First-principles data

According to PBEsol, Rb2Ag2Ti2PN3 (Fmm2) has a calculated energy band gap of 0.45 eV.
According to PBEsol, cubic Fe1 Ru2 Ta1 (Fm-3m, cubic) has a magnetic moment per atom of 1.14 μB per atom.